Simulation summary

r²SCAN run on orthorhombic YMnC2 (Cmcm) finished: elastic constant (C44) = 66.4 GPa, elastic constant (C55) = 157 GPa, elastic constant (C66) = 96.1 GPa